formula & theory & remark & segregation energy relative to the most stable site in bulk W (negative = favourable) [eV] \\
\hline
diffusion of chlorine along the Σ5 (310)[001] symmetrical tilt grain boundary in body-centered cubic tungsten & RPBE & the same calculation in r2SCAN missed its lab check & -1.87 \\